Simulation summary

4H-silicon carbide, O–N defect pair (O_{i}–N_{i}), ground-state configuration in each charge state | HSE06 (remark: not checked against measurements) | shift of the defect formation energy on -1.5% hydrostatic volume change, q = -1, Fermi level pinned at the valence band maximum 371 meV | shift of the defect formation energy on +1.5% hydrostatic volume change, q = -1, Fermi level pinned at the valence band maximum -360 meV | ΔE_form (-2% biaxial strain, (001) plane, q = -1, EF at VBM) 769 meV | ΔE_form (+2% biaxial strain, (001) plane, q = -1, EF at VBM) -904 meV | strain-induced shift in formation energy for the lowest-energy defect orientation, uniaxial stress along [100], -1% strain, q = -1, EF = E_VBM 22 meV | strain-induced shift in formation energy for the lowest-energy defect orientation, uniaxial stress along [100], +1% strain, q = -1, EF = E_VBM -236 meV
Ru at the Σ5 (001) twist grain boundary in fcc Rh, one solute atom per 0.72 nm² | RPBE (remark: the same calculation in r2SCAN missed its lab check) | segregation energy at the preferred site with respect to the substitutional position in bulk Rh (negative = exothermic) -0.07 eV
CH2NH bound to the (001) face of β-Mo2N terminated by both molybdenum and nitrogen | rev-vdW-DF2 (remark: this method missed its lab check on binding energies) | Gibbs adsorption energy within the harmonic approximation at 200 °C and 10 Pa -1.23 eV | Gibbs adsorption energy within the harmonic approximation at 300 °C and 10 Pa -0.95 eV | Gibbs adsorption energy within the harmonic approximation at 400 °C and 10 Pa -0.68 eV
N dangling bond (backed by two Si) near the interface of SiO2 on Si3N4 (model 2), a-Si3N4 side of interface 2, d = 1.2 Å | HSE06 (remark: one site in one model) | total spin magnetisation in charge state -1 0.00 μ_B | minimum bond length at the N atom (N–Si bond), charge state -1 1.661 Å | IAO charge on the nitrogen atom (q = -1) -1.16 e